Calculated properties

formula; space group; functional; remark; reciprocal of the direction-averaged inverse hole effective mass [m_e]
K3H2Br; P-3m1; r²SCAN; doubtful; 4.628